Computed values

## rhombohedral Sc₂SbTe (R-3m)
r2SCAN+rVV10 results
spectral reflectance R(λ) at 450 nm: 35 %
spectral reflectance R(λ) at 550 nm: 35 %
spectral reflectance R(λ) at 633 nm: 33 %
spectral reflectance R(λ) at 650 nm: 33 %

## SmRu2 (P63/mmc)
DFT (r2SCAN) results
spectral reflectance R(λ) at 450 nm: 60 %
spectral reflectance R(λ) at 550 nm: 66 %
spectral reflectance R(λ) at 633 nm: 66 %
spectral reflectance R(λ) at 650 nm: 66 %